Calculated properties

| formula | system | method | remark | E_seg vs. substitutional solute in bulk Cu (E_seg < 0: segregation favored) [eV] |
|---|---|---|---|---|
| P segregant at the Σ11 (113)[1-10] STGB in fcc Cu | Cu-site substitution, d = 2.2 Å from the GB plane, GB area per solute 0.85 nm² | r2SCAN meta-GGA | this method missed its lab check | -0.04 |